DFT results

pyrite-type SiO2 (space group Pa-3)
functional: vdW-DF3-opt1
K_0: 325 GPa
experimental value: SiO2 (amorphous, vitreous silica): bulk modulus = 37.4 GPa (298 K)

rhombohedral CaFeSb2O6 (space group R3)
functional: MACE-MPA-0 (machine-learned potential)
K_0: 86 GPa

Li2Ba2PBi (space group P-6m2)
functional: PET-OMat-S (machine-learned potential)
K_0: 31 GPa

orthorhombic TiCoGa2 (space group Cmcm)
functional: r2SCAN meta-GGA
K_0: 151 GPa